Relaxed structures from a DFT study of these cases:
- an O vacancy with added S near the interface of amorphous La2O3 on amorphous SiO2
- an O vacancy near the interface of amorphous La2O3 on amorphous SiO2

They can include metastable forms and reference structures, such as a clean host or a free molecule. Learned potentials proposed many of the starting structures, and made any amorphous part.

A periodic cell (La36O123SSi35, charge +1, net moment 1 μB), relaxed in r2SCAN:
195
Lattice="11 0 0 0 11 0 0 0 26.0342" pbc="T T T"
Si 1.335 3.87 0.198
O 5.655 8.067 0.165
O 0.926 8.175 0.284
La 1.312 0.772 0.461
O 7.394 10.866 0.483
O 9.945 0.428 0.825
La 8.648 2.929 0.776
La 10.3 6.439 0.796
O 2.749 3.411 0.921
O 3.024 10.346 0.977
O 0.111 3.283 1.107
La 2.824 7.046 1.271
O 6.106 3.301 1.679
O 8.802 4.96 2.082
La 7.275 8.949 2.238
O 5.418 10.572 2.293
O 0.878 5.906 2.543
O 9.544 8.345 2.514
O 4.37 5.937 2.78
O 1.287 0.664 2.919
O 8.707 2.033 2.933
La 6.744 5.226 3.15
La 3.087 4.072 3.315
O 2.659 8.273 3.303
La 3.265 10.543 3.316
La 10.078 10.953 3.344
La 6.399 1.45 3.448
La 10.265 3.897 3.741
O 6.624 7.512 3.963
O 7.844 10.417 4.057
O 3.898 2.133 4.195
La 0.292 7.488 4.162
O 7.073 3.726 4.816
La 4.231 7.322 4.848
O 1.378 3.905 4.897
O 10.49 1.667 5.074
O 9.773 5.818 5.055
O 4.032 5.079 5.436
O 10.562 9.411 5.383
La 1.744 1.676 5.549
O 2.873 10.519 5.721
O 6.164 1.179 5.818
La 7.939 8.574 5.76
O 1.97 7.303 6.014
La 8.47 1.259 6.188
La 5.389 3.405 6.378
O 5.565 8.289 6.659
La 2.017 5.157 6.994
La 1.495 9.351 7.031
La 9.024 5.301 7.217
O 7.901 10.375 7.311
La 5.281 10.504 7.645
O 1.924 2.644 7.689
O 9.076 2.841 7.784
O 6.754 4.784 7.826
O 8.366 7.484 7.84
O 0.064 5.324 8.239
O 5.41 1.971 8.496
O 3.909 4.905 8.475
O 3.16 10.12 8.642
La 5.802 6.818 8.662
O 0.112 10.666 8.771
La 10.9 2.088 9.201
La 8.94 9.471 9.245
La 7.366 3.088 9.445
La 3.457 2.712 9.457
O 6.327 9.094 9.452
S 2.844 6.94 9.78
O 8.859 1.43 10.289
O 8.719 4.964 10.357
La 0.047 5.838 10.449
La 1.726 9.993 10.427
O 0.856 3.63 10.671
O 10.701 8.317 10.673
O 2.112 1.229 10.799
O 5.931 6.563 11.141
O 3.901 3.82 11.634
O 8.383 9.798 11.573
O 6.457 2.866 11.697
La 6.258 8.909 11.693
O 5.678 0.082 12.405
La 8.234 1.081 12.406
La 7.778 5.344 12.366
La 1.706 2.732 12.542
Si 5.173 3.346 12.546
La 4.005 6.173 12.553
O 10.23 6.2 12.91
La 10.016 8.69 12.878
O 1.444 9.537 12.889
O 10.834 1.425 12.959
O 1.681 5.216 13.049
O 8.723 3.329 13.36
O 5.589 4.666 13.376
O 7.837 7.658 13.393
O 4.482 2.192 13.492
Si 4.902 0.623 13.691
Si 0.378 5.634 13.906
O 5.338 7.729 13.876
O 3.496 10.886 14.002
Si 2.091 10.099 14.248
O 9.483 10.636 14.183
Si 10.595 0.767 14.429
Si 6.77 7.771 14.626
O 10.786 4.357 14.731
Si 9.414 3.447 14.801
O 6.006 0.593 14.895
O 1.039 0.154 14.967
O 0.802 6.829 14.968
O 2.479 8.825 15.192
O 9.944 1.993 15.347
O 3.384 6.236 15.382
O 7.007 9.181 15.407
O 8.271 4.172 15.736
O 7.15 6.588 15.689
Si 2.162 7.333 15.704
Si 6.55 10.586 16.041
O 5.567 4.652 16.25
Si 7.136 5.135 16.399
Si 4.144 5.343 16.576
O 7.773 0.293 16.832
O 3.036 4.236 16.999
O 5.299 10.361 17.036
O 2.043 7.404 17.316
O 0.921 2.808 17.813
O 4.401 6.398 17.786
O 7.536 5.187 17.985
Si 8.224 1.145 18.123
O 9.832 1.309 18.221
O 7.521 2.604 18.169
Si 2.341 3.452 18.23
Si 3.276 7.412 18.382
O 3.879 8.87 18.615
Si 5.113 9.887 18.559
O 3.381 2.302 18.682
Si 10.69 2.538 18.839
O 9.703 3.832 18.94
Si 8.08 3.955 18.89
O 6.509 9.183 19.05
O 4.762 0.169 19.482
O 7.758 0.42 19.485
O 1.934 4.441 19.456
O 2.774 6.877 19.793
Si 3.688 1.287 19.904
Si 7.581 9.924 20.022
O 9.05 9.257 20.191
O 0.271 2.193 20.322
O 2.328 0.546 20.369
O 7.529 4.063 20.409
Si 2.459 5.498 20.55
O 4.288 2.185 21.116
Si 1.016 1.039 21.194
O 3.81 4.854 21.154
O 0.321 8.237 21.155
Si 10.22 9.406 21.325
O 10.963 10.832 21.322
O 6.827 10.007 21.436
O 1.425 5.926 21.731
Si 4.326 3.563 21.956
Si 7.388 3.833 21.993
Si 1.306 7.488 22.203
O 2.835 8.092 22.185
O 5.826 3.858 22.441
O 7.979 2.394 22.488
O 1.574 1.598 22.613
O 9.467 9.259 22.738
O 8.1 5.035 22.797
Si 6.289 10.053 22.911
O 4.72 9.701 23.109
O 3.427 3.398 23.303
Si 3.855 8.342 23.392
O 6.387 0.53 23.562
O 4.935 7.188 23.696
O 0.78 7.762 23.707
O 7.125 9.013 23.826
Si 7.551 1.645 23.868
Si 2.418 2.213 23.857
Si 8.703 8.653 23.991
O 8.917 7.081 24.205
Si 8.241 5.596 24.304
O 8.833 0.871 24.523
O 0.958 10.321 24.705
O 3.371 1.333 24.829
O 1.305 2.901 24.849
O 3.018 8.599 24.773
Si 1.321 8.799 24.893
O 6.954 2.653 24.956
O 6.771 5.823 25.007
Si 5.462 6.795 25.21
O 9.166 4.773 25.289
O 9.195 9.318 25.38
La 4.893 3.548 25.784
O 4.367 5.789 25.828
Si 8.851 10.854 25.837
O 1.292 5.427 25.913
La 4.899 10.46 25.946

A periodic cell (La36O123SSi35, charge -2), relaxed in r2SCAN:
195
Lattice="11 0 0 0 11 0 0 0 26.0342" pbc="T T T"
Si 1.261 3.899 0.106
La 4.813 10.433 0.113
O 5.581 8.066 0.234
O 0.814 8.203 0.321
La 1.239 0.862 0.468
O 7.296 10.846 0.536
O 9.857 0.455 0.823
La 8.6 2.985 0.878
O 10.997 3.251 0.875
O 2.618 3.365 0.888
La 10.226 6.444 1.025
O 2.909 10.39 1.082
La 2.731 7.056 1.347
O 5.961 3.284 1.618
O 8.688 4.926 2.25
La 7.215 9.052 2.496
O 5.298 10.566 2.452
O 9.499 8.299 2.626
O 0.803 6.067 2.669
O 1.136 0.889 2.806
O 4.062 5.777 2.754
O 8.423 1.96 2.918
La 6.375 5.354 2.916
La 10.021 0.03 3.289
O 2.586 8.25 3.32
La 2.667 3.98 3.411
La 6.145 1.593 3.508
La 2.966 10.54 3.496
O 6.372 7.538 3.952
O 3.619 2.039 4.231
La 0.174 7.524 4.349
La 9.462 3.93 4.371
O 7.961 10.177 4.433
O 6.873 3.944 4.551
O 0.584 9.948 4.888
O 10.137 1.664 4.988
O 0.969 3.829 5.038
La 4.023 7.414 4.993
O 3.805 4.993 5.386
O 9.387 6.035 5.415
La 1.289 1.564 5.65
O 6.219 1.383 5.766
O 3.457 9.809 5.789
La 7.742 8.291 5.981
O 1.823 7.244 6.124
La 8.398 0.927 6.385
La 5.394 3.597 6.415
O 5.545 7.925 6.851
La 1.991 5.01 7.012
La 1.284 9.395 7.065
O 9.825 8.227 7.282
O 8.888 3.057 7.453
O 7.515 10.095 7.496
O 10.674 0.341 7.604
O 1.792 2.62 7.61
La 5.019 10.385 7.556
La 9.129 5.761 7.803
O 6.813 5.044 7.944
O 3.967 4.54 8.227
O 5.41 1.872 8.401
O 0.127 4.922 8.458
O 2.792 10.734 8.463
La 5.229 6.601 8.839
La 10.719 2.385 8.869
La 9.36 9.783 9.103
La 7.278 3.057 9.268
La 3.39 2.429 9.362
O 5.043 9.106 9.696
O 8.822 1.337 9.944
O 9.002 4.514 10.295
S 2.649 6.889 10.255
O 0.283 9.383 10.379
O 1.23 3.205 10.637
La 2.612 9.832 10.574
La 0.375 5.297 10.733
O 2.99 1.005 11.237
O 5.908 6.425 11.152
O 8.55 9.92 11.407
La 6.473 8.805 11.46
O 6.631 2.8 11.593
O 4.083 3.772 11.627
La 7.957 5.403 12.134
La 8.415 1.109 12.182
O 5.97 10.955 12.44
Si 5.385 3.3 12.483
La 10.291 8.774 12.468
La 2.108 2.429 12.649
La 4.149 6.088 12.653
O 10.955 1.464 12.831
O 10.478 6.214 12.87
O 1.696 9.454 12.945
O 1.748 4.942 13.188
O 8.882 3.419 13.277
O 5.845 4.592 13.34
O 8.096 7.673 13.312
O 4.769 2.128 13.476
Si 5.148 0.548 13.662
O 5.575 7.743 13.792
Si 0.488 5.587 13.975
O 9.729 10.557 14.046
O 3.726 10.85 14.047
Si 10.735 0.774 14.281
Si 2.283 10.121 14.265
Si 7.019 7.752 14.517
O 1.251 0.301 14.825
Si 9.468 3.448 14.757
O 6.192 0.535 14.924
O 10.718 4.502 14.915
O 0.996 6.82 14.959
O 10.045 1.973 15.222
O 3.55 6.354 15.435
O 2.556 8.93 15.359
O 7.233 9.101 15.428
O 7.329 6.507 15.569
O 8.248 3.981 15.737
Si 2.273 7.396 15.742
Si 6.703 10.486 16.026
O 5.622 4.688 16.263
Si 7.223 5.09 16.325
Si 4.23 5.403 16.614
O 7.852 0.216 16.914
O 3.077 4.314 16.981
O 5.404 10.207 16.965
O 2.111 7.384 17.36
O 0.971 2.832 17.77
O 7.617 5.173 17.929
O 4.468 6.397 17.882
Si 8.282 1.129 18.157
O 9.892 1.309 18.215
O 7.574 2.586 18.201
Si 2.361 3.531 18.198
Si 3.328 7.421 18.434
Si 5.167 9.88 18.51
O 3.41 2.4 18.677
O 3.918 8.889 18.651
Si 10.749 2.549 18.803
O 9.767 3.84 18.908
Si 8.142 3.961 18.866
O 6.539 9.21 19.095
O 4.808 0.236 19.323
O 1.899 4.529 19.401
O 7.832 0.446 19.547
Si 3.739 1.319 19.832
O 2.808 6.919 19.852
Si 7.571 9.965 20.092
O 2.389 0.553 20.291
O 0.344 2.201 20.28
O 9.015 9.251 20.273
O 7.635 4.097 20.401
Si 2.446 5.521 20.552
Si 1.076 1.024 21.135
O 4.372 2.164 21.061
O 3.779 4.808 21.102
O 0.261 8.216 21.214
O 0.018 10.819 21.241
Si 10.21 9.431 21.375
O 6.754 10.1 21.464
O 1.424 5.935 21.747
Si 4.368 3.546 21.901
Si 7.435 3.85 21.985
O 2.779 8.134 22.23
O 5.855 3.92 22.341
Si 1.27 7.49 22.259
O 7.96 2.391 22.489
O 1.628 1.564 22.554
O 8.136 5.018 22.833
O 9.466 9.409 22.795
Si 6.211 10.134 22.95
O 4.648 9.752 23.122
O 3.49 3.346 23.243
Si 3.785 8.407 23.451
O 6.288 0.618 23.575
O 4.858 7.247 23.742
Si 2.427 2.214 23.816
O 0.739 7.751 23.752
O 7.08 9.092 23.823
Si 7.487 1.694 23.895
Si 8.659 8.724 23.994
O 8.871 7.148 24.051
Si 8.225 5.675 24.317
O 8.723 0.854 24.543
O 1.319 3.02 24.693
O 0.878 10.335 24.699
O 3.32 1.34 24.835
O 2.944 8.649 24.824
O 6.925 2.747 24.945
Si 1.234 8.822 24.947
O 6.744 5.927 24.968
Si 5.406 6.821 25.244
O 9.108 4.916 25.378
O 9.113 9.329 25.415
La 4.769 3.51 25.797
O 4.352 5.774 25.852
Si 8.743 10.862 25.877
O 1.241 5.476 25.973

A periodic cell (La36O123SSi35, charge +4), relaxed in r2SCAN:
195
Lattice="11 0 0 0 11 0 0 0 26.0342" pbc="T T T"
Si 1.342 3.804 0.061
O 4.478 5.794 0.075
O 5.8 8.052 0.153
O 0.883 8.166 0.219
La 1.349 0.645 0.417
O 7.4 10.847 0.551
La 8.778 2.86 0.747
O 2.823 3.437 0.694
La 10.213 6.463 0.665
O 9.946 0.399 0.808
O 3.031 10.149 0.96
O 0.23 3.158 1.087
La 2.66 7.006 1.107
O 5.802 3.321 1.774
O 8.991 4.904 2.057
La 7.279 8.802 2.2
O 5.405 10.357 2.276
O 0.828 5.944 2.378
O 9.571 8.293 2.512
O 1.281 0.346 2.873
O 8.624 2.104 2.974
La 3.536 3.711 2.957
La 6.336 1.242 3.279
O 2.962 7.856 3.253
La 3.274 10.253 3.284
La 10.057 10.968 3.293
La 7.069 5.068 3.351
La 10.658 3.929 3.555
O 3.873 1.695 3.807
O 6.73 7.352 3.976
La 0.429 7.513 4.023
O 7.82 10.401 3.964
O 4.923 4.968 4.345
O 1.871 3.821 4.611
O 10.662 1.763 4.946
O 10.548 5.634 5.185
La 4.376 7.188 5.194
O 7.717 4.049 5.31
La 1.912 1.623 5.434
O 10.538 9.38 5.357
O 6.202 1.46 5.675
La 8.055 8.766 5.725
O 2.807 10.479 5.826
La 8.537 1.665 5.958
O 1.985 7.402 5.955
La 5.531 3.734 6.399
O 5.726 8.551 6.574
La 1.76 5.178 6.671
La 1.265 9.337 7.001
La 9.083 5.32 7.108
O 4.149 5.619 7.061
O 7.932 10.681 7.218
La 5.561 10.731 7.506
O 1.994 2.765 7.593
O 8.349 7.529 7.729
O 9.213 2.944 7.79
O 6.842 4.828 7.978
O 0.138 5.572 8.216
O 5.383 2.13 8.439
La 6.121 7.017 8.582
O 3.32 9.576 8.777
O 0.201 10.758 8.782
La 10.962 2.144 9.171
La 8.906 9.83 9.34
La 3.414 2.791 9.425
S 3.309 8.082 9.385
O 6.453 9.353 9.388
La 7.452 3.101 9.459
O 8.907 1.344 10.242
O 8.807 4.998 10.353
La 10.941 5.928 10.446
O 0.99 3.771 10.545
O 2.2 1.316 10.668
O 10.673 8.498 10.733
La 1.54 10.066 10.701
O 5.943 6.687 11.049
O 3.427 8.316 10.993
O 3.901 4.002 11.498
O 6.431 2.975 11.64
O 8.296 9.904 11.631
La 6.123 9.018 11.663
La 7.729 5.432 12.36
O 5.684 0.209 12.454
La 8.175 1.149 12.46
La 1.738 2.909 12.518
Si 5.131 3.479 12.454
La 3.977 6.361 12.657
O 1.64 5.391 12.937
O 10.174 6.31 12.883
O 10.968 1.555 12.976
La 9.873 8.778 12.99
O 1.231 9.665 13.013
O 8.719 3.415 13.303
O 5.551 4.772 13.322
O 4.38 2.321 13.359
O 7.747 7.677 13.376
Si 4.804 0.757 13.675
O 3.368 0.021 13.883
Si 0.354 5.769 13.859
O 5.275 7.824 13.893
O 9.468 10.831 14.127
Si 2.009 10.218 14.316
Si 10.614 0.922 14.444
O 10.808 4.451 14.64
Si 6.717 7.876 14.632
Si 9.403 3.587 14.752
O 0.785 6.951 14.921
O 5.798 0.743 14.961
O 0.991 0.263 15.079
O 2.482 8.924 15.188
O 6.982 9.367 15.221
O 9.914 2.142 15.32
O 3.342 6.309 15.358
O 8.265 4.386 15.629
Si 2.139 7.43 15.702
O 7.085 6.767 15.767
Si 6.447 10.675 16.006
O 5.555 4.758 16.193
Si 7.112 5.264 16.396
Si 4.114 5.397 16.554
O 7.686 0.363 16.773
O 3.022 4.265 16.945
O 5.256 10.255 17.002
O 2.01 7.478 17.306
O 0.893 2.839 17.75
O 4.353 6.436 17.773
O 7.519 5.217 17.975
Si 8.193 1.174 18.071
O 9.802 1.335 18.125
O 7.49 2.633 18.12
Si 2.333 3.442 18.162
Si 3.228 7.435 18.395
O 3.37 2.274 18.573
Si 5.096 9.864 18.555
O 3.847 8.874 18.686
Si 10.666 2.544 18.777
O 9.675 3.836 18.921
Si 8.054 3.964 18.865
O 6.494 9.178 19.057
O 4.78 0.191 19.423
O 7.772 0.42 19.43
O 1.965 4.381 19.437
Si 3.668 1.281 19.813
O 2.707 6.845 19.776
Si 7.572 9.94 20.001
O 9.017 9.237 20.206
O 2.315 0.521 20.269
O 0.247 2.154 20.251
O 7.483 4.014 20.39
Si 2.436 5.455 20.529
O 4.238 2.191 21.04
Si 1.006 0.998 21.103
O 0.316 8.205 21.123
O 3.788 4.861 21.194
Si 10.212 9.373 21.305
O 10.956 10.795 21.287
O 6.82 10.09 21.422
O 1.374 5.858 21.7
Si 4.297 3.53 21.923
Si 7.356 3.761 21.964
Si 1.281 7.42 22.153
O 2.833 7.98 22.183
O 1.588 1.534 22.529
O 7.934 2.321 22.487
O 5.798 3.785 22.463
O 8.079 4.958 22.774
O 9.5 9.2 22.75
Si 6.275 10.012 22.886
O 4.725 9.584 23.111
O 3.431 3.313 23.303
Si 3.845 8.236 23.387
O 6.346 0.463 23.627
O 0.75 7.701 23.666
Si 2.401 2.11 23.794
O 4.872 7.059 23.801
O 7.12 8.948 23.768
Si 7.544 1.566 23.867
Si 8.691 8.598 23.968
O 8.87 7.017 24.225
Si 8.22 5.515 24.27
O 8.82 0.774 24.512
O 0.933 10.286 24.643
O 3.335 1.221 24.791
O 1.26 2.791 24.771
O 2.983 8.529 24.755
Si 1.29 8.763 24.803
O 7.016 2.576 25.004
O 6.741 5.696 24.996
O 9.15 4.702 25.269
Si 5.508 6.747 25.285
O 9.143 9.243 25.397
La 4.962 3.546 25.562
O 1.213 5.363 25.8
Si 8.832 10.792 25.843
La 4.903 10.374 25.896

A periodic cell (La36O123SSi35, charge +2, net moment 2 μB), relaxed in r2SCAN:
195
Lattice="11 0 0 0 11 0 0 0 26.0342" pbc="T T T"
Si 1.345 3.848 0.189
O 5.665 8.044 0.172
O 0.945 8.151 0.302
La 1.328 0.754 0.465
O 7.399 10.865 0.522
La 10.317 6.409 0.742
O 9.955 0.417 0.829
La 8.658 2.912 0.762
O 2.757 3.392 0.916
O 3.038 10.343 1.011
O 0.119 3.272 1.107
La 2.845 7.02 1.267
O 6.098 3.273 1.697
O 8.809 4.954 2.074
La 7.279 8.899 2.223
O 5.421 10.512 2.32
O 0.897 5.869 2.527
O 9.557 8.354 2.52
O 4.403 5.918 2.795
O 8.716 2.017 2.935
O 1.303 0.636 2.958
La 6.774 5.175 3.171
La 3.123 4.039 3.289
O 2.682 8.253 3.309
La 3.273 10.513 3.345
La 10.074 10.942 3.322
La 6.407 1.395 3.409
La 10.304 3.881 3.7
O 6.67 7.464 3.974
O 7.855 10.406 4.046
La 0.289 7.47 4.095
O 3.925 2.108 4.202
La 4.261 7.291 4.843
O 7.134 3.666 4.876
O 1.4 3.875 4.863
O 9.825 5.781 5.048
O 10.501 1.628 5.084
O 4.039 5.049 5.439
O 10.521 9.341 5.411
La 1.754 1.654 5.546
La 7.99 8.592 5.735
O 6.13 1.116 5.816
O 2.855 10.52 5.848
O 1.964 7.287 5.969
La 8.46 1.32 6.141
La 5.382 3.352 6.344
O 5.599 8.329 6.636
La 1.958 5.158 6.906
La 1.394 9.271 7.012
La 8.998 5.304 7.191
O 7.881 10.423 7.298
La 5.358 10.495 7.583
O 1.945 2.691 7.676
O 9.09 2.861 7.776
O 6.713 4.771 7.84
O 8.329 7.485 7.845
O 0.05 5.438 8.202
O 5.354 2.002 8.491
O 3.834 5.151 8.509
La 5.851 6.861 8.651
O 3.174 9.633 8.749
O 0.143 10.684 8.767
La 10.913 2.096 9.19
La 8.896 9.521 9.259
La 7.367 3.082 9.433
O 6.367 9.145 9.446
La 3.444 2.866 9.456
S 2.825 7.215 9.822
O 8.87 1.418 10.275
O 8.731 4.973 10.334
La 0.004 5.879 10.422
La 1.614 10.002 10.516
O 0.908 3.69 10.611
O 2.146 1.268 10.703
O 10.664 8.372 10.693
O 5.919 6.598 11.141
O 3.903 3.889 11.638
O 8.348 9.818 11.589
O 6.449 2.906 11.683
La 6.225 8.941 11.699
O 5.712 0.121 12.444
La 8.223 1.101 12.412
La 7.772 5.358 12.358
La 1.72 2.777 12.512
Si 5.171 3.383 12.544
La 4.013 6.217 12.604
O 10.887 1.45 12.949
O 10.225 6.224 12.893
La 9.962 8.704 12.92
O 1.384 9.548 12.919
O 1.68 5.253 13.02
O 8.735 3.35 13.337
O 5.597 4.692 13.386
O 7.809 7.648 13.39
O 4.457 2.222 13.463
Si 4.88 0.656 13.701
Si 0.38 5.667 13.89
O 5.319 7.753 13.889
O 3.46 10.911 13.937
O 9.482 10.692 14.154
Si 2.071 10.118 14.26
Si 10.608 0.806 14.422
Si 6.756 7.793 14.634
O 10.793 4.386 14.707
Si 9.416 3.484 14.785
O 0.807 6.861 14.949
O 1.029 0.17 14.989
O 5.921 0.635 14.95
O 2.494 8.844 15.186
O 9.947 2.031 15.327
O 7.009 9.236 15.341
O 3.378 6.248 15.386
O 8.268 4.227 15.698
O 7.131 6.637 15.723
Si 2.163 7.355 15.707
Si 6.521 10.601 16.047
O 5.566 4.678 16.251
Si 7.133 5.166 16.405
Si 4.139 5.357 16.589
O 7.754 0.305 16.817
O 3.035 4.247 17.008
O 5.299 10.294 17.05
O 2.038 7.431 17.315
O 0.923 2.806 17.806
O 4.388 6.414 17.794
O 7.546 5.189 17.985
Si 8.223 1.147 18.111
O 9.831 1.308 18.195
O 7.523 2.607 18.156
Si 2.344 3.443 18.231
Si 3.258 7.418 18.4
Si 5.113 9.866 18.587
O 3.387 2.29 18.666
O 3.867 8.867 18.669
Si 10.692 2.529 18.83
O 9.706 3.824 18.941
Si 8.083 3.95 18.888
O 6.506 9.168 19.091
O 4.777 0.173 19.48
O 7.768 0.413 19.469
O 1.939 4.409 19.476
O 2.736 6.858 19.794
Si 3.694 1.284 19.895
Si 7.587 9.928 20.036
O 9.05 9.251 20.214
O 0.267 2.17 20.312
O 2.337 0.539 20.362
O 7.526 4.044 20.407
Si 2.449 5.48 20.562
O 4.286 2.189 21.108
Si 1.023 1.024 21.185
O 3.807 4.859 21.177
O 0.315 8.216 21.176
Si 10.223 9.395 21.341
O 10.976 10.814 21.332
O 6.846 10.056 21.456
O 1.417 5.904 21.749
Si 4.327 3.558 21.958
Si 7.388 3.815 21.989
Si 1.302 7.465 22.217
O 2.832 8.07 22.198
O 5.828 3.848 22.449
O 7.969 2.372 22.492
O 1.582 1.583 22.607
O 8.106 5.015 22.792
O 9.479 9.255 22.763
Si 6.29 10.049 22.922
O 4.723 9.683 23.113
O 3.44 3.374 23.315
Si 3.859 8.324 23.395
O 6.376 0.514 23.608
O 4.939 7.17 23.703
O 0.786 7.74 23.729
O 7.123 8.996 23.827
Si 7.548 1.631 23.876
Si 2.424 2.188 23.853
Si 8.702 8.641 24.001
O 8.918 7.066 24.218
Si 8.244 5.578 24.296
O 8.827 0.857 24.541
O 0.964 10.301 24.731
O 3.37 1.304 24.834
O 3.03 8.587 24.786
O 1.309 2.873 24.851
Si 1.332 8.778 24.906
O 6.967 2.65 24.965
O 6.777 5.798 25.008
Si 5.471 6.774 25.211
O 9.175 4.753 25.28
O 9.178 9.299 25.402
La 4.902 3.529 25.762
O 4.377 5.768 25.836
O 1.304 5.404 25.899
La 4.898 10.433 25.947
Si 8.849 10.84 25.852

A periodic cell (La36O123SSi35), relaxed in r2SCAN:
195
Lattice="11 0 0 0 11 0 0 0 26.0342" pbc="T T T"
Si 1.338 3.907 0.17
O 5.616 8.062 0.165
O 0.895 8.188 0.308
La 1.331 0.822 0.45
O 7.382 10.919 0.556
La 8.68 2.999 0.742
O 9.959 0.453 0.79
O 2.7 3.366 0.934
La 10.355 6.418 0.928
O 0.06 3.376 1.017
O 3.015 10.371 1.031
La 2.872 7.087 1.27
O 6.055 3.234 1.67
O 8.71 4.998 2.148
La 7.344 8.944 2.284
O 5.391 10.512 2.357
O 0.9 5.991 2.635
O 4.226 5.842 2.717
O 9.653 8.424 2.667
O 1.273 0.809 2.824
O 8.69 2.044 2.821
La 6.527 5.185 3.092
La 10.136 0.001 3.288
O 2.672 8.284 3.288
La 6.491 1.368 3.369
La 2.824 4.065 3.394
La 3.186 10.571 3.421
O 6.569 7.464 3.862
La 9.814 3.952 4.018
O 7.923 10.378 4.045
La 0.418 7.577 4.249
O 3.562 2.09 4.379
O 7.364 3.805 4.749
La 4.214 7.383 4.887
O 10.263 1.732 5.019
O 1.13 3.901 5.038
O 0.586 9.942 5.157
O 4.06 5.027 5.333
O 9.592 6.243 5.279
La 1.488 1.638 5.566
O 6.206 1.18 5.661
O 3.662 9.856 5.746
La 7.923 8.248 5.76
O 2.05 7.247 6.085
La 8.414 1.186 6.289
La 5.443 3.434 6.37
O 5.776 7.998 6.657
La 2.142 5.007 7.081
La 1.853 9.371 7.07
O 8.033 10.169 7.185
La 9.157 5.282 7.417
La 5.385 10.418 7.441
O 1.698 2.405 7.721
O 9.144 2.803 7.829
O 6.846 4.749 7.831
O 8.378 7.406 7.985
O 3.961 4.119 8.111
O 0.234 5.393 8.341
O 5.716 1.733 8.353
O 3.296 10.665 8.575
La 5.982 6.784 8.71
O 0.141 10.531 8.8
La 10.915 2.006 9.308
La 3.545 2.142 9.253
La 8.954 9.441 9.28
La 7.378 3.022 9.43
O 6.393 9.059 9.426
S 2.966 7.3 9.886
O 8.811 1.298 10.282
O 8.763 5.006 10.303
La 0.172 5.876 10.529
La 1.663 9.906 10.482
O 1.974 1.169 10.819
O 0.679 3.622 10.796
O 10.677 8.34 10.771
O 5.996 6.535 11.138
O 3.907 3.72 11.467
O 8.33 9.772 11.629
O 6.468 2.794 11.669
La 6.199 8.908 11.656
La 7.801 5.329 12.309
O 5.617 0.06 12.416
La 8.209 1.057 12.416
Si 5.147 3.31 12.44
La 1.731 2.725 12.504
La 4.008 6.153 12.451
O 10.218 6.205 12.932
La 9.95 8.69 12.944
O 1.361 9.586 12.927
O 10.818 1.448 13.005
O 1.682 5.256 13.024
O 5.558 4.633 13.273
O 4.449 2.199 13.446
O 8.699 3.324 13.364
O 7.796 7.608 13.391
Si 4.85 0.637 13.69
Si 0.379 5.636 13.905
O 5.289 7.718 13.851
O 3.434 10.927 14.024
O 9.447 10.665 14.225
Si 2.035 10.132 14.277
Si 10.564 0.795 14.463
Si 6.718 7.766 14.599
O 10.793 4.352 14.721
Si 9.403 3.465 14.793
O 5.947 0.62 14.905
O 0.993 0.166 15.033
O 0.794 6.823 14.981
O 2.447 8.846 15.198
O 6.974 9.205 15.335
O 9.906 2.021 15.385
O 3.38 6.262 15.383
O 8.27 4.234 15.717
O 7.089 6.636 15.726
Si 2.153 7.348 15.698
Si 6.523 10.59 16.012
O 5.551 4.662 16.238
Si 7.116 5.164 16.391
Si 4.132 5.363 16.566
O 7.746 0.291 16.814
O 3.018 4.259 16.983
O 5.295 10.32 17.027
O 2.034 7.422 17.314
O 0.924 2.802 17.794
O 4.384 6.401 17.794
O 7.516 5.197 17.98
Si 8.214 1.149 18.094
O 7.52 2.613 18.14
O 9.823 1.306 18.204
Si 2.329 3.475 18.215
Si 3.26 7.422 18.383
O 3.869 8.876 18.634
Si 5.105 9.887 18.558
O 3.389 2.345 18.673
Si 10.684 2.54 18.808
O 9.705 3.84 18.891
Si 8.081 3.961 18.866
O 6.491 9.194 19.089
O 4.758 0.195 19.446
O 1.902 4.463 19.436
O 7.748 0.439 19.463
O 2.741 6.896 19.792
Si 3.699 1.319 19.883
Si 7.552 9.964 20.049
O 9.012 9.284 20.243
O 2.337 0.585 20.347
O 0.26 2.21 20.298
O 7.565 4.06 20.397
Si 2.429 5.513 20.541
O 4.319 2.206 21.093
O 3.784 4.864 21.126
Si 1.02 1.065 21.169
O 0.262 8.242 21.2
O 10.982 10.847 21.285
Si 10.198 9.448 21.358
O 6.788 10.113 21.452
O 1.4 5.937 21.73
Si 4.34 3.589 21.928
Si 7.404 3.84 21.983
Si 1.27 7.493 22.227
O 2.795 8.109 22.197
O 5.836 3.919 22.393
O 7.941 2.378 22.472
O 1.572 1.629 22.587
O 8.147 5.009 22.8
O 9.46 9.402 22.785
Si 6.236 10.109 22.927
O 4.673 9.728 23.102
O 3.451 3.407 23.275
Si 3.82 8.367 23.402
O 6.317 0.575 23.606
O 4.908 7.215 23.685
O 0.759 7.753 23.734
Si 2.42 2.245 23.831
O 7.09 9.065 23.817
Si 7.506 1.674 23.876
Si 8.673 8.716 23.986
O 8.915 7.144 24.061
Si 8.274 5.663 24.276
O 8.774 0.879 24.531
O 0.938 10.323 24.705
O 3.349 1.357 24.816
O 1.319 2.98 24.795
O 2.993 8.607 24.791
O 6.949 2.728 24.936
Si 1.29 8.803 24.917
O 6.806 5.901 24.963
Si 5.461 6.8 25.185
O 9.2 4.896 25.305
O 9.115 9.329 25.418
La 4.838 3.511 25.812
O 4.399 5.76 25.799
Si 8.819 10.885 25.86
O 1.36 5.477 25.957
La 4.889 10.431 26.03
